compound; symmetry; functional; atomic volume [A^3/atom]
vanadium tungsten tantalum carbide (V2WTa2C5); R-3m; PBEsol; 10
intermetallic FeZn; Pm-3m; optB88-vdW; 12